Computed values

PW91 run on cubic double perovskite lead scandium tantalum oxide finished: formation energy = -2.46 eV atom⁻¹
LDA run on La2LuO6Y in P3m1 (remark: doubtful: it includes the strain energy of another functional's geometry) finished: formation energy = -3.73 eV atom⁻¹
MACE-MPA-0 (machine-learned potential) run on Hf2O9Pb3Zr in P4mm (remark: doubtful: it includes the strain energy of another functional's geometry) finished: formation energy = -2.67 eV atom⁻¹
PW91 run on AlIn2N4Sb in I-4 finished: formation energy = -0.15 eV atom⁻¹
r2SCAN run on O6RuSnSr2 in I4/m (remark: doubtful: it includes the strain energy of another functional's geometry) finished: formation energy = -2.25 eV atom⁻¹
r²SCAN+D4 run on HgO2Sr in Pnma (remark: doubtful: it includes the strain energy of another functional's geometry) finished: formation energy = -1.76 eV atom⁻¹
PBE+D3(BJ) run on Pt2Se6Ti in P-3m1 finished: formation energy = -0.61 eV atom⁻¹
PBEsol run on CaCo2Mg9 in P6/mmm finished: formation energy = 0.11 eV atom⁻¹
LDA run on ScGe2SbSe5 in P3m1 finished: formation energy = -0.64 eV atom⁻¹
SevenNet-l3i5 (machine-learned potential) run on AlCu3In2O6 in P-3m1 finished: formation energy = -1.37 eV atom⁻¹
PBE run on Ba3HfO9Ti2 in P4mm finished: formation energy = -3.16 eV atom⁻¹
PBEsol run on AgAlSSe in Cc finished: formation energy = -0.66 eV atom⁻¹
MACE-MPA-0 (machine-learned potential) run on Se5TaV in Pm finished: formation energy = -0.45 eV atom⁻¹
PBEsol run on Na5MnO5 in C2/c, spins ferromagnetic finished: formation energy = -1.55 eV atom⁻¹
optB88-vdW run on TaSnS4 in P-6m2 finished: formation energy = -0.71 eV atom⁻¹
LDA run on N6Ta5W in P-31m (remark: doubtful: it includes the strain energy of another functional's geometry) finished: formation energy = -1.50 eV atom⁻¹
PBE run on La2O6PbZr in R32 (remark: doubtful: it includes the strain energy of another functional's geometry) finished: formation energy = -2.67 eV atom⁻¹
PBE+U run on NiO6Sr2Ta in Fm-3m finished: formation energy = -2.83 eV atom⁻¹
PBEsol run on MgZn2S3 in P3m1 finished: formation energy = -1.00 eV atom⁻¹
r2SCAN run on CInMn3 in Pm-3m, spins ferromagnetic (remark: doubtful: it includes the strain energy of another functional's geometry) finished: formation energy = 0.00 eV atom⁻¹
PBE+D3(BJ) run on HP3-silicon(IV) sulfide finished: formation energy = -0.74 eV atom⁻¹; vs observed: SiS2 (Ibam): formation enthalpy -250.6 kJ/mol, or -0.8658 eV/atom (298 K)
PBE run on BaSb2 in P6/mmm finished: formation energy = -0.66 eV atom⁻¹
SCAN run on E-phase NiSiTi (remark: doubtful: it includes the strain energy of another functional's geometry) finished: formation energy = -0.89 eV atom⁻¹
r2SCAN run on O5SnZn4 in R3m (remark: doubtful: it includes the strain energy of another functional's geometry) finished: formation energy = -1.48 eV atom⁻¹
MACE-MPA-0 (machine-learned potential) run on AsCa3O7Ta in I4mm (remark: doubtful: it includes the strain energy of another functional's geometry) finished: formation energy = -2.64 eV atom⁻¹
LDA run on AlIn3O6 in R3 finished: formation energy = -2.16 eV atom⁻¹
r2SCAN run on cubic dimagnesium stannide finished: formation energy = -0.26 eV atom⁻¹; vs observed: formation enthalpy -76.57 kJ/mol, or -0.2645 eV/atom
LDA run on Au4Bi2P2PbSi in Amm2 (remark: doubtful: it includes the strain energy of another functional's geometry) finished: formation energy = 0.30 eV atom⁻¹
LDA run on SnHgSe2 in P-6m2 (remark: doubtful: it includes the strain energy of another functional's geometry) finished: formation energy = -0.07 eV atom⁻¹
r²SCAN+D3(BJ) run on SSnTe in R3m finished: formation energy = -0.06 eV atom⁻¹
PBEsol run on CrN3NbTi in P3m1 finished: formation energy = -1.24 eV atom⁻¹
r²SCAN+D3(BJ) run on Cd3Cl2Ga2O5 in I4/mmm (remark: doubtful: it includes the strain energy of another functional's geometry) finished: formation energy = -1.47 eV atom⁻¹